Calculated properties

Formula & Symmetry & System & Theory & Result \\
\hline
Hf2TiS3Se3 & P3m1 & +2.4% biaxial strain in the (0001) plane & GW (G0W0 from PBE) & calculated band gap 0.9 eV \\
tetragonal CoMnVTi & P4mm & - & GGA-PBE & density of states within about 0.2 eV of the Fermi level 0.829 states/eV per atom; mean Fermi velocity 2.389 10⁵ m/s; spin polarisation near the Fermi level 52.15 %; largest spin moment on one atom 0.805 μB \\